{"formula": "Co3Fe2Ni3", "sg": "#99", "case": "(001)-plane biaxial strain: +3%, cell clamped out of plane", "xc": "PBEsol", "magnetic moment [μB per atom]": 1.51}
{"formula": "AgC2FeO6", "sg": "#148", "case": "uniaxial strain ε = -3% along [0001]", "xc": "revPBE", "remark": "not the ground state", "magnetic moment [μB per atom]": 0.50}
{"formula": "Li2MnN2", "sg": "#164", "case": "uniaxial strain ε = -1.5% along [1-100]", "xc": "optB86b-vdW+U", "magnetic moment [μB per atom]": 0.60}
{"formula": "CrMnTe2", "sg": "#123", "xc": "HSE06", "magnetic moment [μB per atom]": 2.25}